Simulation summary

* ordered Sc<sub>0.5</sub>In<sub>0.5</sub>N (space group R-3m), biaxial ε<sub>∥</sub> = +2.4%, (0001) plane: GGA-PBE computed energy gap 1.72 eV
* CdSnO<sub>2</sub> (space group P4mm), pressure: 2 GPa: HSE06@PBE computed energy gap 0.85 eV